Computed values

With rev-vdW-DF2, we obtain for Ir(CH2CHCH2)2(CH2CCH2)* dissociation into Ir(CH2CHCH2)2* and CH2CCH2* on Ir(211) an Ir-C bond length in the transition state (breaking bond) of 2.39 angstrom, a magnitude of the TS imaginary frequency with the slab atoms held fixed of 25 1/cm, a net QTAIM charge on the adsorbate in the transition state of -0.43 e and a ΔE_ZPE‡ for the forward reaction of -0.01 eV.